DFT results

cubic ordered In0.25Al0.75As (#215), interstitial Fe, atomically ordered alloy by r2SCAN with HSE06 band edges (remark: a lower state may be missing) => highest stable defect charge state 2 e, q_min (lowest stable charge state) 0.00 e
cubic ordered Ga0.25Al0.75P (#215), vanadium-on-Al substitution, atomically ordered alloy by HSE06 hybrid DFT (remark: a charge may not be stable; this method missed its lab check) => highest stable defect charge state 1 e